DFT results

We ran HSE on rhombohedral Cu5AgNi (space group R3m) (+2% biaxial strain in the (0001) plane) and found that its N(E) within ~0.2 eV of EF is 0.322 states/eV per atom, its strain energy per atom is 7.202 meV per atom and its avg. in-plane stress (+ = tension) is 3.936 GPa. We ran r2SCAN+D3(BJ) on C18H10Cl2 (space group P-1) (at 6 GPa) and found that its lowest optical phonon frequency at Γ (imaginary shown as negative) is 33.72 cm⁻¹. When Sb2STe2 (space group R-3m) is calculated with r2SCAN+rVV10, the E_form is -0.21 eV/atom. We ran r²SCAN on Cu2Al5 (space group R-3m) (-0.8% biaxial strain in the (0001) plane) and found that its perpendicular strain ε⊥ along the (0001) normal is 0.479 %.